tetragonal silver indium sulfide / r²SCAN / unit-cell parameter a: 5.898 angstrom / lattice parameter c: 11.32 angstrom [observed: a = 5.828, c = 11.19 Å (chalcopyrite, L.T., 298 K)]
Ag3Cl4Cu (I-42m), point defect Mn_{Cu}, substitution level 1/4 / HSE (remark: doubtful: the moment doesn't fit the electron count, so bands are partly filled on this k-mesh) / theoretical largest spacing between adjacent energy levels near the Fermi level: 1.902 eV / theoretical HOMO-LUMO gap: 0.000 eV / net spin magnetisation per cell: 5.25 μ_B / largest local magnetic moment (spin contribution): 4.521 μ_B